{"formula": "quartz-type GeO2", "case": "Hf–vacancy complex (Hf_Ge–V_O), in its lowest form at each charge", "xc": "DD-r²SCAN", "remark": "not checked against measurements", "relaxation volume for q = +2, E_F at the VBM [Å^3]": 5.8, "relaxation volume in charge state +2 with the Fermi level at the conduction band minimum [Å^3]": 20.9, "strain derivative of the defect formation energy, dE_f/dε, for biaxial tension in the (001) plane, q = +2, E_F at the VBM [meV/%]": 10, "strain sensitivity of the defect formation energy under [100] uniaxial tensile stress, signed minimum over orientations (q = +2, Fermi level at VBM) [meV/%]": -2, "formation energy change per unit tensile strain under [100] uniaxial stress, highest value over orientations, q = +2, E_F at the valence band maximum [meV/%]": 10}
{"formula": "ferroelectric orthorhombic HfO2", "case": "C–Ta complex (C_O–Ta_Hf), in its lowest form at each charge", "xc": "DFT-r2SCAN", "remark": "not checked against measurements", "relaxation volume for q = +3, E_F at the VBM [Å^3]": 4.3, "relaxation volume in charge state +3 with the Fermi level at the conduction band minimum [Å^3]": 9.7, "strain derivative of the defect formation energy, dE_f/dε, for biaxial tension in the (001) plane, q = +3, E_F at the VBM [meV/%]": -92, "dE^f/dε under [100] uniaxial tension, charge state +3, E_F = E_V [meV/%]": -45}
{"formula": "cubic Y2O3", "sg": "Ia-3, #206", "case": "Be–vacancy complex (Be_Y–V_Y), in the lowest form on its migration path", "xc": "DFT-r2SCAN", "remark": "the pair may not be bound; a rival form or path lies close; an unsure charge correction; not checked against measurements", "relaxation volume for q = -4, E_F at the VBM [Å^3]": 9.2, "relaxation volume in charge state -4 with the Fermi level at the conduction band minimum [Å^3]": -8.2}
{"formula": "wurtzite ZnO", "sg": "P63mc", "case": "Pt on Zn's site, in its lowest form at each charge", "xc": "DD-r²SCAN", "remark": "the spin is unsure; not checked against measurements", "relaxation volume for q = +2, E_F at the VBM [Å^3]": 12.6, "relaxation volume in charge state +2 with the Fermi level at the conduction band minimum [Å^3]": 17.6, "strain derivative of the defect formation energy, dE_f/dε, for biaxial tension in the (001) plane, q = +2, E_F at the VBM [meV/%]": -224, "dE^f/dε under [100] uniaxial tension, charge state +2, E_F = E_V [meV/%]": -61}